Calculated properties

At the DFT-PBE level, CsGe4LaRu4 (P4/mmm, No. 123) shows an energy of formation of -0.36 eV per atom.
At the r2SCAN+rVV10 level, BiCaNi (P63/mmc, No. 194) shows an energy of formation of -0.45 eV per atom.
At the DFT (r2SCAN) level, Bi3Br2NaO4 (Amm2, No. 38) shows an energy of formation of -1.43 eV per atom.
According to DFT-PBE, NbRh11 (P-62m, No. 189) has an energy of formation of -0.14 eV per atom.
At the HSE06+D3 level, Zn2HfTiN4 (Pmc21) shows an energy of formation of -1.04 eV per atom.
At the DFT (r2SCAN) level, ThUSe2 (P4/mmm) shows an energy of formation of -1.59 eV per atom.
According to r2SCAN+rVV10, TiOF2 (titanium oxyfluoride) (C2, No. 5) has an energy of formation of -3.58 eV per atom.
At the DFT (r2SCAN) level, CaPbPd2Tm4 (I4/mcm, No. 140) shows an energy of formation of -0.68 eV per atom.
According to r2SCAN+rVV10, NbO5V (Pnma, No. 62) has an energy of formation of -2.72 eV per atom.
According to DFT (r2SCAN), ScNiAs (P-62m) has an energy of formation of -1.05 eV per atom.
According to r2SCAN+rVV10, F4MgTl2 (I4/mmm, No. 139) has an energy of formation of -2.76 eV per atom.
According to DFT (r2SCAN), CdF4K2 (Pbam, No. 55) has an energy of formation of -2.77 eV per atom.
At the r2SCAN+rVV10 level, perovskite-type BRh3Sc shows an energy of formation of -0.79 eV per atom.
At the r2SCAN+rVV10 level, AuTe2I (P21/c) shows an energy of formation of -0.05 eV per atom.
According to r2SCAN+rVV10, AgAlGeSe4 (I-4, No. 82) has an energy of formation of -0.53 eV per atom.
At the r2SCAN+U level, CsMnO4 (F-43m) shows an energy of formation of -1.36 eV per atom.
At the r2SCAN+rVV10 level, AlAsGa2Se3 (Cm, No. 8) shows an energy of formation of -0.70 eV per atom.
At the DFT (r2SCAN) level, Au2PtTh (Pmmn, No. 59) shows an energy of formation of -0.84 eV per atom.
At the DFT (r2SCAN) level, LaN5Th3 (R3m, No. 160) shows an energy of formation of -1.71 eV per atom.
At the rev-vdW-DF2 level, AgPS4Tl2 (C222, No. 21) shows an energy of formation of -0.34 eV per atom.
At the r2SCAN+rVV10 level, Al2Ba3H4Si2 (R-3m, No. 166) shows an energy of formation of -0.57 eV per atom.
At the r2SCAN+rVV10 level, Ba2CdCl2F4 (I4/mmm) shows an energy of formation of -3.25 eV per atom.
According to r2SCAN+rVV10, LuOBr (P4/nmm) has an energy of formation of -3.18 eV per atom.
At the DFT (r2SCAN) level, orthorhombic indium vanadate shows an energy of formation of -2.28 eV per atom.